Calculations on the reaction N$_{2}$H$_{4}$* + F* → NH$_{2}$NH* + HF* on the Ru(0001) surface with r2SCAN+rVV10//rev-vdW-DF2 (remark: the same calculation in rev-vdW-DF2 missed its lab check; a lower minimum lies just before the saddle) yield an E$_{a}$ relative to separately adsorbed reactants of 0.55 eV.